magnesium polonide (space group F-43m, No. 216) | Boltzmann equation in r2SCAN+rVV10 | r2SCAN BTE coherent share of κ_lat at 300 K 1.11 % | κL,max/κL,min at 300 K (r2SCAN, BTE) 1.00 | r2SCAN BTE phonon thermal conductivity κph in the direction of poorest heat conduction at 300 K 8.27 W/mK | mean relative spectral width of the phonon modes at 300 K from Boltzmann transport theory at the r²SCAN level 2.11 % | mean κ_lat at T = 300 K obtained by solving the phonon Boltzmann equation with r2SCAN force constants 8.27 W/mK